Simulation summary

With PBE0, of the electrons alone, at long wavelengths, we obtain for SrDy2O4 (Pnma) a birefringence of 0.047 and a refractive index n of 1.925.

Calculations on CsHg2Br5 (P2_1/m) with r²SCAN, of the electrons alone, at long wavelengths yield a birefringence of 0.218 and a refractive index n of 1.978.